Computed values

- CdSiAsP(110) slab in I2_12_12_1, P-terminated, with CdSi beneath, from the bulk band edges: r2SCAN IP 5.35 eV
- LaNiSb(111) slab in F-43m, Sb-terminated, with Ni beneath, from the bulk band edges: HSE06 IP 5.37 eV
- CuAu2F8(010) slab in P2_1/c, F-terminated, with Au beneath, from the bulk band edges: HSE06 IP 11.03 eV
- AgBiP2S6(101) slab in P-1, AgS2-terminated, with Bi beneath, from the bulk band edges: r²SCAN+rVV10 IP 5.96 eV
- Ba2CaTe3(10-12) slab in P-3m1, Ba2CaTe3-terminated, with Ba2CaTe3 beneath, from the bulk band edges: r²SCAN+rVV10 IP 4.56 eV
- potassium pentafluoroaluminate(100) slab in P4/mmm, terminated by half a layer of K, with 2 F beneath, from the bulk band edges: HSE06 IP 7.17 eV
- half-Heusler TbNiSb(100) slab, terminated by half a layer of Ni, with TbSb beneath, from the bulk band edges: r2SCAN (remark: 4f levels left out) IP 3.76 eV
- SrCaSn2O6(010) slab in Pmn2_1, terminated by 2 O, with SrO beneath, from the bulk band edges: r2SCAN IP 6.70 eV
- Ga7AlP8 in F-43m, (100) surface, ending in half a plane of Ga over 4 P, from the bulk band edges: r2SCAN IP 5.14 eV
- spinel Dy2CdS4(110) slab, terminated by half a layer of Dy, with S beneath, from the bulk band edges: HSE06 (remark: 4f levels left out) IP 5.93 eV
- zirconium selenite(001) slab in P2_1/c, terminated by Se (out of SeO), with O, O (out of SeO), O, Zr, O, SeO, O, O, SeO and O beneath, from the bulk band edges: r2SCAN IP 6.89 eV
- Na3Ca3InP4(10-10) slab in P6_3mc, Ca-terminated, with 2 Na beneath, from the bulk band edges: r2SCAN IP 2.57 eV